Simulation summary

| Compound | Space group | Case | Theory | Metastable (3+/2+) triple donor level above the valence band [eV] | Metastable (3+/2+) triple donor level below the conduction band [eV] | Metastable (2+/+) double donor level above the valence band [eV] | Metastable (2+/+) double donor level below the conduction band [eV] | Metastable (+/0) donor level above the valence band [eV] | Metastable (+/0) donor level below the conduction band [eV] |
|---|---|---|---|---|---|---|---|---|---|
| beta-gallium(III) oxide | C2/m, No. 12 | complex of a Li substitutional on Ga and a S substitutional on O (LiGa–SO) | HSE06 | 1.56 | 2.62 | 2.87 | 1.31 | 2.02 | 2.17 |